Ni2MnS3 in Imm2 | DFT (r2SCAN) | V/N: 17.8 Å³ per atom
Cs2K2PdPtC4 in P41212 | DFT (r2SCAN) | V/N: 26.5 Å³ per atom
ZrOsSb in F-43m | DFT (r2SCAN) | V/N: 21.3 Å³ per atom
ScSbO3 in R-3 | vdW-DF-cx | V/N: 16.0 Å³ per atom